Calculated properties

crystal, system, theory, remark, result
Ti substituting for Al at the coincidence interface of NiAl(110) with Ta-terminated WC-type TaN(0001), "one solute atom per 1.51 nm², matched at 13:20 surface cells, rotated by 16.1°, TaN strained by 1.5% and -0.6%", RPBE, "not checked against measurements; an idealized interface, with no sites tried inside the TaN", "segregation energy at the most stable site, relative to a substitutional site in bulk NiAl (negative = favorable segregation) -0.15 eV"
Ru-for-Al substitution at the Σ9 (221)[1-10] STGB of CsCl-type NiAl, "Al substitutional site, 0.2 Å off the boundary plane, 1 solute/0.74 nm²", DFT (r2SCAN), not checked against measurements, "bulk-to-segregation-site energy difference for the solute, substitutional in bulk NiAl as reference (negative = exothermic segregation) -0.61 eV"
"Ni in place of Al at the NiAl(110)/AlN(000-1) (wurtzite, N-terminated) coincidence interface", "one antisite in an interface area of 0.93 nm², surface-cell ratio 8:11, relative rotation 12.4°, mismatch accommodated in AlN (3.7%, -2.7%)", RPBE, "not checked against measurements; an idealized interface, with no sites tried inside the AlN", "segregation energy at the most stable site, relative to a substitutional site in bulk NiAl (negative = favorable segregation) -0.41 eV"
Mn in place of Ni at the NiAl(110)/2L graphene coincidence interface, "most compressed Ni lattice site, one substitutional solute per 1.04 nm² of interface, 9:20 surface-cell coincidence, 30° rotation between lattices, graphene strain 0.8% / -1.2%", r²SCAN+rVV10, "not checked against measurements; an idealized interface, with no sites tried inside the graphene", "bulk-to-segregation-site energy difference for the solute, substitutional in bulk NiAl as reference (negative = exothermic segregation) -0.20 eV"
cobalt on Ni sites in the NiAl(110) / Si-terminated 3C-SiC(111) coincidence interface, "on the most strongly compressed Ni site, 1.16 nm²/solute, 10:14 matched surface cells, rotated 10.9°, SiC strained by 1.4%/-0.6%", DFT (r2SCAN), "not checked against measurements; an idealized interface, with no sites tried inside the SiC", "bulk-to-segregation-site energy difference for the solute, substitutional in bulk NiAl as reference (negative = exothermic segregation) -0.05 eV"